compound  space group  system  theory  real part of the complex refractive index at 589 nm with excitonic effects  lab value
cubic perovskite potassium metatantalate  -  -  HSE06+BSE  2.378  refractive index 2.24 (cubic perovskite, at 633 nm, 298 K)
trigonal GaAlN2  P3m1, #156  m/n superlattice, m = 3, n = 3  HSE06+BSE  2.266  -
orthorhombic PbGeSi2O8  Immm, #71  -  HSE06+BSE  2.045  -
tetragonal PbZrBa2O6  I4/m, #87  -  HSE06+BSE  2.282  -
tetragonal indium orthophosphate (InPO4)  I41/amd, #141  -  HSE06+BSE  1.838  InPO4 (orthorhombic, Cmcm): refractive index 1.618 (middle principal value)
trigonal ZnBeSe2  P3m1, #156  -  HSE06+BSE  2.711  -
orthorhombic AlBN2  Pmn21, #31  under 16 GPa pressure  HSE06+BSE  2.204  -
Sn2HfSiO6  R3  -3% biaxial strain in the (0001) plane, other dimensions held  G0W0+BSE  2.225  -
rhombohedral Y2MgGeO6  R-3, #148  -  HSE06+BSE  2.042  -
Zn2Ga3AlO8  R-3m  +3% biaxial strain in the (0001) plane  HSE06+BSE  1.954  -
HfPtSi  F-43m  -  HSE06+BSE  4.536  -
magnesium metagermanate ilmenite  -  under uniaxial strain of -3% in the [0001] direction, other dimensions fixed  HSE06+BSE  1.901  unstrained MgGeO3 (phase not stated): refractive index 1.755 (at 589 nm, middle principal value)
orthorhombic GaBiO3  Pmc21, #26  -  HSE06+BSE  2.421  -
trigonal ZnMgO2  P3m1, #156  -  HSE06+BSE  1.962  -
triclinic GaAlZn3CdAg2S8  P1, #1  -  HSE06+BSE  2.671  -
LuGa2N3  Imm2  on the lattice of LuAl2N3  HSE06+BSE  2.534  -